Calculations on a surface Ga atom (bonded to 3 O, and to Cl of the adsorbate; 1.9 Å below the adsorbate-free surface's top heavy atom) beside reacted BCl3 (split into BCl2 (on O and Zn) and Cl (on Ga)) on bare amorphous InGaZnO4 (coverage 0.86 per nm²) with PBEsol ΔSCF on r²SCAN+rVV10 geometries (remark: its lab check passed, but had no case like this; one small patch, and a learned potential made the glass; other products may be lower) yield a core-level Ga 2p3/2 binding-energy shift (relative to the substrate's own line) of 0.31 eV.